Q: What does r2SCAN give for ScZrC (space group P2₁/c, #14)?
A: The colour CIELAB (L*) is 66, the colour CIELAB (a*) is 2, the colour CIELAB (b*) is 7 and the colour CIELAB (C*) is 7.

Task: estimate the r2SCAN result for YTiGe (space group P4/nmm).
Answer: colour CIELAB (L*) 74, colour CIELAB (a*) 3, colour CIELAB (b*) -5 and colour CIELAB (C*) 5

Task: estimate the r2SCAN result for Ni₂Al (space group Pnma, #62).
Answer: colour CIELAB (L*) 80, colour CIELAB (a*) 1, colour CIELAB (b*) 7 and colour CIELAB (C*) 8

Task: estimate the r2SCAN result for LaYPd₅Si₂ (space group P4/mmm, #123).
Answer: colour CIELAB (L*) 83, colour CIELAB (a*) -4, colour CIELAB (b*) 9 and colour CIELAB (C*) 10

Q: What does r2SCAN+rVV10 give for La₄AsP₂S (space group Imma, #74)?
A: The colour CIELAB (L*) is 61, the colour CIELAB (a*) is 0.00, the colour CIELAB (b*) is 1 and the colour CIELAB (C*) is 1.

Q: What does r2SCAN give for Ag₆InAl (space group P4/mmm, #123)?
A: The colour CIELAB (L*) is 91, the colour CIELAB (a*) is 1, the colour CIELAB (b*) is 9 and the colour CIELAB (C*) is 9.

Q: What does r2SCAN give for Ba₂MgAg₃As₄ (space group P4̄m2, #115)?
A: The colour CIELAB (L*) is 66, the colour CIELAB (a*) is -3, the colour CIELAB (b*) is -3 and the colour CIELAB (C*) is 4.

Task: estimate the r2SCAN+rVV10 result for Ba₃ZnIn (space group Cmcm, #63).
Answer: colour CIELAB (L*) 82, colour CIELAB (a*) -6, colour CIELAB (b*) 1 and colour CIELAB (C*) 6

Q: What does r2SCAN give for LaAgAs₂ (space group Fmm2, #42)?
A: The colour CIELAB (L*) is 72, the colour CIELAB (a*) is 0.00, the colour CIELAB (b*) is -3 and the colour CIELAB (C*) is 3.

Q: What does r2SCAN give for CaGa₂Al (space group Pnma, #62)?
A: The colour CIELAB (L*) is 78, the colour CIELAB (a*) is -2, the colour CIELAB (b*) is -4 and the colour CIELAB (C*) is 4.

Q: What does r2SCAN give for La₂RhPd₃P₄ (space group P4̄m2, #115)?
A: The colour CIELAB (L*) is 73, the colour CIELAB (a*) is 0.00, the colour CIELAB (b*) is 1 and the colour CIELAB (C*) is 1.

Q: What does r2SCAN give for SrNiCuGe (space group R3m, #160)?
A: The colour CIELAB (L*) is 74, the colour CIELAB (a*) is 10, the colour CIELAB (b*) is 10 and the colour CIELAB (C*) is 14.